Simulation summary

Calculations on Mg2BaO3 (Cmc21, orthorhombic) with G0W0 with the Bethe-Salpeter equation (from r²SCAN) yield an energy of the lowest-lying direct excitonic state at the G₀W₀+BSE level of 5.52 eV.
With G0W0 with the Bethe-Salpeter equation (from r²SCAN), we obtain for MgGeO3 (R3c) an energy of the lowest-lying direct excitonic state at the G₀W₀+BSE level of 5.22 eV and a theoretical binding energy of the exciton associated with the optical gap of 0.34 eV.
Calculations on MoYB4 (Pbam, orthorhombic) with G0W0 with the Wannier-Mott model (from r²SCAN) (remark: with the binding by the Wannier-Mott model) yield an energy of the lowest-lying direct excitonic state at the G₀W₀+BSE level of 0.50 eV.
Calculations on PbSr2O4 (Pbam, orthorhombic) with G0W0 with the Bethe-Salpeter equation (from r²SCAN) yield an energy of the lowest-lying direct excitonic state at the G₀W₀+BSE level of 2.86 eV and a theoretical binding energy of the exciton associated with the optical gap of 0.34 eV.
With G0W0 with the Bethe-Salpeter equation (from r²SCAN), we obtain for Ba3Si6O12N2 (P-3) an energy of the lowest-lying direct excitonic state at the G₀W₀+BSE level of 7.10 eV and a theoretical binding energy of the exciton associated with the optical gap of 0.73 eV.
With G0W0 with the Bethe-Salpeter equation (from r²SCAN), we obtain for CdGe2O5 (P-1, triclinic) an energy of the lowest-lying direct excitonic state at the G₀W₀+BSE level of 4.10 eV and a theoretical binding energy of the exciton associated with the optical gap of 0.26 eV.
With G0W0 with the Bethe-Salpeter equation (from r²SCAN), we obtain for CaLi2SiO4 (I-42m, tetragonal) an energy of the lowest-lying direct excitonic state at the G₀W₀+BSE level of 8.27 eV and a theoretical binding energy of the exciton associated with the optical gap of 0.82 eV.
With G0W0 with the Bethe-Salpeter equation (from r²SCAN), we obtain for Ta3O6N (Cm, monoclinic) an energy of the lowest-lying direct excitonic state at the G₀W₀+BSE level of 3.60 eV and a theoretical binding energy of the exciton associated with the optical gap of 0.38 eV.
Calculations on AlLu3O6 (R-3, rhombohedral) with G0W0 with the Bethe-Salpeter equation (from r²SCAN) yield an energy of the lowest-lying direct excitonic state at the G₀W₀+BSE level of 6.41 eV and a theoretical binding energy of the exciton associated with the optical gap of 0.51 eV.
With G0W0 with the Bethe-Salpeter equation (from r²SCAN), we obtain for CdAs2O6 (P-31m, trigonal) an energy of the lowest-lying direct excitonic state at the G₀W₀+BSE level of 5.08 eV and a theoretical binding energy of the exciton associated with the optical gap of 0.30 eV.
With G0W0 with the Bethe-Salpeter equation (from r²SCAN), we obtain for CaGeO3 (I41/a) an energy of the lowest-lying direct excitonic state at the G₀W₀+BSE level of 5.26 eV and a theoretical binding energy of the exciton associated with the optical gap of 0.39 eV.
With G0W0 with the Bethe-Salpeter equation (from r²SCAN), we obtain for beta-TiAl2O5 (Cmcm, orthorhombic) an energy of the lowest-lying direct excitonic state at the G₀W₀+BSE level of 4.71 eV and a theoretical binding energy of the exciton associated with the optical gap of 1.25 eV.
With G0W0 with the Bethe-Salpeter equation (from r²SCAN), we obtain for ScBi3O6 (R-3, rhombohedral) an energy of the lowest-lying direct excitonic state at the G₀W₀+BSE level of 3.61 eV and a theoretical binding energy of the exciton associated with the optical gap of 0.35 eV.
Calculations on ZrGe2O6 (P-31m, trigonal) with G0W0 with the Bethe-Salpeter equation (from r²SCAN) yield an energy of the lowest-lying direct excitonic state at the G₀W₀+BSE level of 5.36 eV and a theoretical binding energy of the exciton associated with the optical gap of 0.73 eV.
Calculations on PdLi2O3 (C2/m, monoclinic) with G0W0 with the Bethe-Salpeter equation (from r²SCAN) yield an energy of the lowest-lying direct excitonic state at the G₀W₀+BSE level of 2.44 eV.
With G0W0 with the Bethe-Salpeter equation (from r²SCAN), we obtain for Mg3TeO6 (R3, rhombohedral) an energy of the lowest-lying direct excitonic state at the G₀W₀+BSE level of 5.41 eV and a theoretical binding energy of the exciton associated with the optical gap of 0.95 eV.